At the r²SCAN level, a silicon substitutional on carbon (Si_{C}) in orthorhombic molybdenum hemicarbide (25% Si) shows a DOS near EF (about ±0.4 eV) of 0.602 states/eV per atom.

At the HSE06 level, a (100) film of potassium gold bromide KAuBr₃ (about 11 Å thick (on the ordered crystal's own axes), with I for the outermost Br) shows a CBM depth below vacuum of 5.0 eV.

At the optB88-vdW level, a tin substitutional on niobium (Sn_{Nb}) in hexagonal niobium sulfide Nb₃S₄ [P6₃/m] (1 in 12) (remark: doubtful: it includes the strain energy of another functional's geometry) shows a substitution energy E_sub of 3.3 eV.

At the r²SCAN+D3(BJ) level, a gallium substitutional on platinum (Ga_{Pt}) (site 3 of 3) in orthorhombic lanthanum platinum aluminum silicide La₂Pt₄Al₃Si [C222] (1 in 12) shows a DOS near EF (about ±0.4 eV) of 0.524 states/eV per atom.

According to r²SCAN+SOC, Ba2Au3Zn4Al [P-4m2] has a DOS near EF (about ±0.4 eV) of 0.461 states/eV per atom.

According to DD-r²SCANH, an indium substitutional on mercury (In_{Hg}) (site 2 of 2) in trigonal magnesium mercury zinc sulfide MgHgZnS₃ [P3m1] (1 in 8) (remark: doubtful: a missing or small moment may come from starting with too little spin, or none) has a computed widest gap in the density of states around EF of 1.233 eV, a computed energy gap between occupied and unoccupied states of 0.000 eV, a net spin magnetisation per cell of 0.000 μ_B and a maximum local spin moment of 0.000 μ_B.

At the SevenNet-0 (machine-learned potential) level, S substituting for O (site 2 of 2) in K3YB2O6 [Pnnm] (1 in 24) shows a substitution energy E_sub of 3.2 eV.

According to GGA-PBEsol, cubic MnFeNiGa intermetallic [F4̄3m] has a DOS near EF (about ±0.4 eV) of 0.743 states/eV per atom, a spin polarisation near the Fermi level of 53.68 %, a maximum local spin moment of 2.735 μ_B, a magnetocrystalline anisotropy energy (positive for an easy axis) of 0.000 meV/atom, a MCA energy density (+ easy axis, − easy plane) of 0.000 MJ/m³ and a M_orb for the most magnetic atomic species of 0.016 μ_B.

According to HSE06, tetragonal Zn₅S₂SeTe₂ [I4̄m2] has a computed energy band gap of 1.9 eV.

At the r²SCAN level, the (100) surface of Sc2Au2Zn3 [C2/m] (13.2 Å film) shows a workfunction of 3.7 eV.

At the PET-OMat-S (machine-learned potential) level, Si substituting for Hg in beta-HgS [F-43m] (1 in 27) shows a substitution energy E_sub of -0.7 eV.

At the r²SCAN level, an arsenic substitutional on silicon (As_{Si}) (site 2 of 5) in orthorhombic Si₄C [Imm2] (1 in 40) shows an a-axis lattice constant of 3.529 Å, a unit-cell edge length b of 17.65 Å, a cell parameter along the c axis of 5.026 Å, an average distance from the impurity site to the 2 nearest atoms of 2.007 Å and a per-atom volume change ΔV/V0 of 0.412 %.

According to HSEsol, the trigonal cadmium zinc telluride Cd₅ZnTe₆ (101̄0) surface [P31m] (20.4 Å film) has a computed energy band gap of 1.9 eV.

At the HSE06 level, the (0 1 0) surface of orthorhombic Ba₂AuCu intermetallic [Amm2] (11.3 Å film) shows a computed energy band gap of 0.0 eV.

According to HSE06, orthorhombic Sc₃Au₃ZnSn₂ intermetallic [Amm2] has a ΔHf of -0.7 eV/atom.

At the GGA-PBEsol level, Fe2PtNi9 [Cmmm] shows a mean atomic volume of 11 Å³/atom.